Simulation summary

Crystal, System, Functional, Remark, Result
N vacancy in the near-interface region of Si₃N₄ on polar-face GaN, "5.3 Å into the amorphous Si3N4 from interface 2, the N face, (000-1), of GaN against Si3N4, at a site bonded to 3 Si", r²SCAN, one site in one model; the glass itself may hold the carrier; the same calculation in HSE06 missed its lab check, transition level above valence band of GaN (0/-1) 2.10 eV
N-vacancy defect near the interface between Al₂O₃ and GaN(0001), "1.5 Å into the GaN from interface 1, the Ga face, (0001), of GaN against Al2O3, at a site bonded to 4 Ga", HSE, one site in one model; the defect moves or rebonds away from this site; includes a wider rearrangement of the stack; not converged with the cell's size; this method missed its lab check, transition level above valence band of GaN (+3/+1) 1.49 eV; transition level below conduction band of GaN (+3/+1) 1.72 eV; transition level above valence band of amorphous Al2O3 (+3/+1) 1.90 eV; transition level below conduction band of amorphous Al2O3 (+3/+1) 3.54 eV
O vacancy in the near-interface region of SiO₂ on polar-face GaN, "1.8 Å into the amorphous SiO2 from interface 2, the N face, (000-1), of GaN against SiO2, at a site bonded to 1 Ga + 1 Si", TASK, one site in one model; the defect moves or rebonds away from this site; not converged with the cell's size; the same calculation in HSE06 missed its lab check, transition level above valence band of GaN (+2/0) 1.66 eV
V_N near the interface of coherently strained Al₀.₂₅Ga₀.₇₅N on GaN(0001), "4.2 Å into the GaN from interface 1, the Ga face, (0001), of GaN against Al0.25Ga0.75N, at a site bonded to 4 Ga", r²SCAN, one site in one model; one charge is only metastable; the same calculation in HSE06 missed its lab check, transition level above valence band of GaN (+3/+2) -0.06 eV; transition level above valence band of GaN (+3/+1) -0.08 eV; transition level above valence band of GaN (+2/+1) -0.10 eV; transition level above valence band of GaN (+1/0) 2.44 eV; transition level above valence band of GaN (0/-1) 2.59 eV